Y6GeSe4 (space group Cmcm) by r2SCAN+rVV10 → average Bader volume of Y 18.2 Å^3, average Bader volume of Ge 38.1 Å^3, average Bader volume of Se 31.0 Å^3
Ni6GaSe2 (space group I4mm) by r²SCAN → net magnetic moment μ 0.03 Bohr magnetons per atom
RuOF2 (space group P21/c) by HSE → magnitude of the largest Ru magnetic moment within atomic spheres 0.87 μ_B, magnitude of the largest O magnetic moment within atomic spheres 0.22 μ_B
CrAsS3 (space group Pnma) by r2SCAN+rVV10 → As NQCC (absolute value) 129 MHz, highest As NQR frequency 64.3 MHz
La2Cu2O5 (space group P42/m) by r²SCAN → net magnetic moment μ 0.00 Bohr magnetons per atom
GdCrOS2 (space group C2/m) by r²SCAN → average Bader volume of Gd 15.0 Å^3, average Bader volume of Cr 9.3 Å^3, average Bader volume of O 11.8 Å^3, average Bader volume of S 22.4 Å^3
Pd6Cu5In (space group Cmmm) by r²SCAN → average net Bader charge per Pd atom -0.32 e, average net Bader charge per Cu atom 0.23 e, average net Bader charge per In atom 0.81 e
NbAuGa2 (space group P4/mmm) by r²SCAN → K_0 152 GPa
Pd3Pt4In2 (space group C2/m) by r²SCAN → density of states at the Fermi energy 0.51 per eV per atom
InTiSnI6 (space group C2) by r2SCAN+U+rVV10 → cell volume per atom 40.9 Å3/atom
MgGa2Al2 (space group C2/c) by r²SCAN → cell volume per atom 17.8 Å3/atom
C8H8N2Na2O14U (space group P-1) by r2SCAN+U → minimum O–H interatomic distance 0.97 Å, minimum C–O interatomic distance 1.22 Å, minimum C–N interatomic distance 1.33 Å, minimum U–O interatomic distance 1.78 Å, minimum Na–O interatomic distance 2.34 Å